Simulation summary

crystal	system	theory	remark	result
GaN	aluminum–fluorine defect pair (Al_Ga–Fᵢ), spin-1/2 center with charge 0, near-Cs symmetry	DFT-HSE06	this charge is never the stable one	net spin on all the Al atoms 0.00 electrons; net spin on all the F atoms 0.08 electrons; net spin on all the Ga atoms -0.01 electrons; net spin on all the N atoms 0.93 electrons
AlN	aluminum-site cobalt (CoAl), Q = -2, S = 1, ~C1	PBEsol on HSE06 geometries	-	net spin on all the Al atoms 0.01 electrons; net spin on all the Co atoms 1.83 electrons; net spin on all the N atoms 0.16 electrons